First-principles data

formula  symmetry  theory  remark  energy of mixing ΔE<sub>mix</sub> (reference states: YGaO<sub>3</sub> and ScGaO<sub>3</sub>, both in space group R32) [meV atom⁻¹]
rhombohedral YScGa<sub>2</sub>O<sub>6</sub>  R3  HSEsol  doubtful: it includes the strain energy of another functional's geometry  -13.02